- CuCNSe (R3m): WC cell volume per atom 19.9 Å^3/atom